Calculated properties

formula; symmetry; case; theory; E_vac − EF [eV]
Sc2Rh5P2 (001) surface; P4/mmm, No. 123; terminated by P over 2 Rh; DFT (r2SCAN); 5.28